Ti vacancy in a stack of orthorhombic Hf0.5Zr0.5O2 between TiN(111) electrodes with 5.6 more O per nm², depth in electrode 2.3 Å (from interface 1), coordination 6 N, sheet density 6.3×10¹³ cm⁻² / r2SCAN (remark: one site in one model; not checked against measurements) / formation energy at the electrode's Fermi level (against hcp Ti) 3.10 eV
reaction [NbOF(OH)₃(H₂O)]⁻ + HF ⇌ [NbOF₂(OH)₂(H₂O)]⁻ + H₂O in aqueous solution / ωB97M-V/C-PCM//B3LYP-D4 with no outer waters (remark: not checked against measurements, and ωB97M-V/SMD's mean absolute error on binding constants is 8.1 log units) / decimal logarithm of the equilibrium constant K at 25 °C 10.4
SiBr₄ on fluorinated monoclinic HfO₂(1̄11) with 18.3 F/nm², not dissociated, surface concentration 0.76E14 cm-2 / r2SCAN+rVV10 (remark: the surface is metastable, as it has a lower form) / surface distortion energy 0.02 eV / adsorbate contribution to the deformation energy 0.01 eV / interaction energy of the strained adsorbate and surface in the distortion/interaction analysis -0.55 eV / nonlocal dispersion contribution to the adsorption energy -0.39 eV / adsorption-induced change in zero-point energy 0.01 eV / ω_max of the adsorbate (harmonic) 495 1/cm
NH₂* → NH* + H* on Al/Ir-terminated IrAl(110) / harmonic transition-state theory on optB88-vdW//rev-vdW-DF2 (remark: the same calculation in rev-vdW-DF2 missed its lab check on barriers) / log10 of the forward rate coefficient in s⁻¹ at 200 °C 4.0 / log10 of the forward rate coefficient in s⁻¹ at 300 °C 5.7 / log10 of the forward rate coefficient in s⁻¹ at 400 °C 6.8 / log10(k_rev/s⁻¹) at 300 °C, per site at unit coverages 1.9
aqueous reaction with reactants CH₃C(O)OOH and SiH(OH)(CH₃)(SiH₃) and products CH₃COOH and Si(OH)₂(CH₃)(SiH₃), 1 mol dm⁻³ in pure water, undissociated forms, no explicit solvent / LC-ωPBE-D3(BJ)/SMD//B3LYP-D4 (remark: checked against only a few measurements) / Gibbs free energy change for the reaction at 25 °C -446.2 kJ/mol
SiC [P63mc], Ga on Si's site at the single Shockley stacking fault (4,2) on (0001), 6H polytype, Zhdanov numbers counted towards the Si face, charge -1 / r2SCAN / Q_Bader(Ga), site nearest the fault plane 1.32 e / nearest-neighbor distance of Ga on the site nearest the fault plane 1.993 Å / Bader charge on Ga in the bulk-like region far from the fault 1.31 e / shortest bond length of Ga in the bulk-like region away from the fault 1.996 Å
the gas-phase dissociative ionization e⁻ + HfF(OH)3 → HfF(OH)2⁺ + OH + 2 e⁻ / ωB97M-V//ωB97X-D3(BJ) (remark: not checked against measurements) / thermodynamic threshold (T = 0 K) 12.58 eV
Br-atom loss on electron ionization of gaseous CHF₂Br (products: CHF₂⁺ + Br + 2 e⁻) / B2GP-PLYP-D3(BJ)//ωB97X-D3(BJ) (remark: this method's mean absolute error is over its lab check's limit) / thermodynamic threshold (T = 0 K) 11.55 eV
tetragonal pentatantalum trisilicide, at the r2SCAN equilibrium geometry / LAK / Sharvin conductance per unit area through the (001) plane 0.442 ×10¹⁵ S/m² / Sharvin conductance per unit area through the (100) plane 0.425 ×10¹⁵ S/m² / Sharvin conductance per unit area through the (110) plane 0.433 ×10¹⁵ S/m² / Sharvin conductance per unit area through the (101) plane 0.433 ×10¹⁵ S/m² / Sharvin conductance per unit area through the (111) plane 0.437 ×10¹⁵ S/m²
gaseous HfH3(SH), name: trihydrido(sulfanyl)hafnium / CCSD(T)//ωB97X-D3(BJ) (remark: not checked against measurements) / vertical IP 10.53 eV / adiabatic ionisation energy to the rearranged cation 8.87 eV / EA_v 0.36 eV / AEA 0.74 eV / vertical photodetachment energy of the anion 1.04 eV
Mn-doped antipolar orthorhombic Pbca Hf₀.₅Zr₀.₅O₂ with 3.12% Mn on the cation sites and 1.56% charge-compensating O vacancies on the O sites, zero external stress, random alloy modelled by one Zr₁₆Hf₁₅MnO₆₃ SQS / PBEsol (remark: not checked against measurements) / relative energy with respect to the ferroelectric Pca2_1 phase -10.7 meV per formula unit
added Al atom in a-SiCN:H (H content 21 at.%), charge q = +3, E_F − E_VBM = E_g/2, mean of the per-cell minimum-energy sites / HSE06 on r2SCAN geometries (remark: not checked against measurements; the glass is a bond-switching model; the guest binds to a flaw of the glass in some cells) / insertion energy relative to an isolated Al atom -2.40 eV
Cu3 cluster on Ta(110), lowest-energy geometry found, no chemical reaction with the support / r2SCAN+rVV10 (remark: this method missed its lab check) / energy gain per atom on clustering of isolated adatoms (positive if clustering is favourable) 0.09 eV / dissociation energy for loss of one atom as an isolated adatom 0.16 eV / formation energy per atom relative to the bulk metal -0.04 eV / cohesive energy per atom of the adsorbed cluster, including its bonding to the surface, vs. free atoms (positive = bound) 4.18 eV
reaction cyclo[C(CH2CH3)CH2CH2CHCH]* → EtCpH* + H* on Ni-terminated δ-Ni2Si(100) (axes b < a < c), EtCpH: 1-ethylcyclopentadiene / harmonic transition-state theory on r2SCAN+rVV10//rev-vdW-DF2 (remark: the same calculation in rev-vdW-DF2 missed its lab check on barriers) / log10 of the forward rate coefficient in s⁻¹ at 200 °C 11.9 / log10 of the forward rate coefficient in s⁻¹ at 300 °C 12.0 / log10 of the forward rate coefficient in s⁻¹ at 400 °C 12.1 / log10(k_rev/s⁻¹) at 300 °C, per site at unit coverages 8.7
gas-phase dissociation GeH2(py)⁺ → GeH2 + pyridine⁺, py: pyridine / ωB97M-V//ωB97X-D3(BJ) (remark: not checked against measurements) / dissociation energy (T = 0 K) 3.34 eV
(0001)-oriented wurtzite Al₀.₆₇Sc₀.₃₃N between shorted (110)-oriented molybdenum electrodes, thickness 6 cation layers, zigzag-chain ordering of the minority cation, bcc-Mo strained to the film's in-plane lattice, single domain, abrupt interfaces / r2SCAN+rVV10 (remark: the same calculation in HSE06 missed its lab check; the film is so thin that its interfaces distort its middle) / electron barrier Φ_e at the interface with negative bound polarization charge 0.91 eV / n-type Schottky barrier with polarisation pointing towards the interface 1.42 eV / hole barrier Φ_h at the interface with negative bound polarization charge 2.36 eV / hole injection barrier at the electrode to which the polarization points 1.85 eV
the reaction cyclo[CH(SiI3)CHCHCHCH]* → cyclo[CH(SiI2)CHCHCHCH]* + I* on Si-terminated TaSi2(10-12) / r2SCAN+rVV10//rev-vdW-DF2 (remark: the same calculation in rev-vdW-DF2 missed its lab check) / E_TS − E_IS, with the adsorbed reactant as initial state 1.10 eV / transition-state energy relative to the gas-phase reactant -0.56 eV
gas-phase DI process e⁻ + ZrF(OH) → 2e⁻ + ZrF⁺ + OH / r2SCAN-D4//ωB97X-D3(BJ) (remark: not checked against measurements; a ground state's spin is unsure) / thermodynamic threshold (T = 0 K) 12.20 eV
Ru in place of one Si atom 6.1 Å below the Si-terminated CoSi2(111) surface / rev-vdW-DF2 (remark: this method missed its lab check on pure metals; the thin clean slab is slightly more stable with its upper planes slid) / substitutional energy of Ru at the Si site (μ_Ru and μ_Si from the pure solids) 0.38 eV
Si(100)(2×1)-F, one F atop each dimer atom, etch step (*Si)2(*SiF)SiF + HF(g) → (*Si)(*SiF)SiF2 + *SiH (HF breaking the Si-Si back bond), lateral cell area of 1.18 nm² / RPBE//r2SCAN+rVV10 (remark: r2SCAN+rVV10 missed its lab check on barriers) / E_a from the adsorbed state 1.54 eV / E_TS − E_separated reactants 1.53 eV / reverse activation energy 1.77 eV
the gas-phase reaction BiH2(SH) → BiH + H2S / transition-state theory on r2SCAN-D4//PBE0-D3(BJ) (remark: not checked against measurements; the products need a change of spin) / base-10 logarithm of the high-pressure limiting rate constant (in s⁻¹) at 200 °C 0.5 / base-10 logarithm of the high-pressure limiting rate constant (in s⁻¹) at 300 °C 2.8 / base-10 logarithm of the high-pressure limiting rate constant (in s⁻¹) at 400 °C 4.4
O vacancy in amorphous Ga–Zn–O with a cation ratio Ga:Zn of 2:1, simulation cell of 168 atoms, sample ID 5, Fermi level at the conduction band bottom, energies vs. ½O₂ / r2SCAN (remark: a learned potential made the glass; not checked against measurements; a lower path may be missing) / formation plus migration energy for long-range diffusion, from the lowest-energy site, charge state +2 4.46 eV
BI3 adsorbed on Cu(111) / RPBE//rev-vdW-DF2 (remark: the same calculation in rev-vdW-DF2 missed its lab check; some starts fell apart, so it may be short-lived) / adsorption energy ΔE_ads (exothermic negative) -0.33 eV / formation energy w.r.t. HI(g) + BH₃(g) + H₂(g) -1.79 eV
fluorinated α-Al2O3(0001), with 15.3 F per nm², ligand transfer F* + AlCl(CH3)2 → Cl* + AlF(CH3)2, which hands Cl to a top Al atom (originally bonded to 3 O and 3 F; already with 2 Cl in place of as many F), 1.37 nm² cell / transition-state theory on r2SCAN+rVV10 (remark: this method missed its lab check on barriers; a lower path may exist; a surface atom is also pulled from its site; the products lie above the transition state) / log10(rate/s⁻¹) per free site, from the gas at 1 Torr and 150 °C -14.4 / log10(rate/s⁻¹) per free site, from the gas at 1 Torr and 250 °C -11.7 / log10(rate/s⁻¹) per free site, from the gas at 1 Torr and 350 °C -9.8 / log10 of the surface reaction rate constant in s⁻¹ at 150 °C, from the adsorbed state -6.3 / log10 of the surface reaction rate constant in s⁻¹ at 250 °C, from the adsorbed state -2.8 / log10 of the surface reaction rate constant in s⁻¹ at 350 °C, from the adsorbed state -0.4
Ca-doped polar orthorhombic Hf₀.₅Zr₀.₅O₂ (Pca2₁) with Ca on 6.25% of cation sites and charge-compensating vacancies on 3.12% of O sites, one Hf₁₅Zr₁₅Ca₂O₆₂ quasi-random supercell as a single-domain (001) film, equibiaxial strain of -2%, Voigt axes set with 1 on the long axis and 3 on the polarization vector counted from the fluorite structure / PBEsol (remark: not checked against measurements) / second-order elastic constant C44 81 GPa / second-order elastic constant C55 79 GPa / second-order elastic constant C66 115 GPa
HI adsorbed on Si-terminated tetragonal WSi2(112) / r2SCAN+rVV10//rev-vdW-DF2 (remark: the same calculation in rev-vdW-DF2 missed its lab check on binding energies; some starts fell apart, so it may be short-lived) / adsorption Gibbs free energy ΔG_ads(T, p) at T = 200 °C and p = 10 Pa, harmonic approximation 0.70 eV / adsorption Gibbs free energy ΔG_ads(T, p) at T = 300 °C and p = 10 Pa, harmonic approximation 0.91 eV / adsorption Gibbs free energy ΔG_ads(T, p) at T = 400 °C and p = 10 Pa, harmonic approximation 1.13 eV
bare Mo(110) slab, TaCl5 adsorbed on a full inhibitor layer of (dimethylamino)trimethylsilane (bound by SiMe3(NMe2) → SiC5H14N* + ½ H2; 2.0 per nm²), less one molecule per cell,, at a gas pressure of 10 Pa, in a 1.54 nm² simulation cell / transition-state theory on rev-vdW-DF2//r2SCAN+rVV10 (remark: not checked against measurements; with estimated vibrations) / log10 of the equilibrium site occupancy (fraction of sites) by the intact molecule at 400 °C, neglecting reactions 0.0
N dopant at the O site of amorphous In-Ga-O with cation ratio In:Ga = 2:1, O site, first-shell In at 2.12, 2.15, 2.24 and 2.26 Å in the undefected cell / HISS (remark: a learned potential made the glass; not checked against measurements, and a related check on crystals missed; a single hole may be bound too weakly; one site in one model) / effective two-electron correlation energy (U_eff) -0.55 eV
a-SiO₂ with an areal fluorine density of 4.1×10¹⁴ cm⁻², reaction Si* + F* + CH3OH(g) → Si(OCH3)* + HF(g) at a top Si atom (originally bonded to 3 O and 1 F), lateral cell area of 1.45 nm² / HSE06-D3(BJ)//r2SCAN+rVV10 (remark: not checked against measurements; one patch of a glass that a learned potential made) / reaction energy of the ligand's uptake 0.27 eV
CH₂CNH on Al-terminated RuAl(100) / rev-vdW-DF2 / d_min(C–Al), adsorbate C to surface Al 2.05 Å / d_min(N–Al), adsorbate N to surface Al 1.96 Å / d_C–H of the adsorbed species 1.10 Å / C-C bond length of the adsorbed species 1.43 Å / d_C–N of the adsorbed species 1.34 Å / d_N–H of the adsorbed species 1.03 Å
gas-phase dissociative ionization e⁻ + InMe2I → InMe2⁺ + I + 2 e⁻ / CCSD(T)//ωB97X-D3(BJ) (remark: not checked against measurements) / thermodynamic threshold (T = 0 K) 9.01 eV
aqueous cleavage of the Si-O bond of Si(CH3)3-OSi(OH)3 (a cluster model of a silylated oxide or low-k film) by water (helped by H2SO4), 1 M pre-complexed etchant, +3 explicit H2O, direct reaction, no adduct formed / ωB97M-V/SMD//B3LYP-D4 (remark: this method missed its lab check) / electronic part (gas phase) of the Gibbs activation barrier at 25 °C -32.5 kJ/mol / implicit solvation contribution to the free energy barrier at 25 °C 53.8 kJ/mol / zero-point component ΔE_ZPE of the Gibbs activation energy at 25 °C 7.2 kJ/mol / thermal enthalpy term in the activation free energy at 25 °C 1.6 kJ/mol / ΔG‡ − ΔH‡ at 25 °C (entropic term, −TΔS‡) 52.7 kJ/mol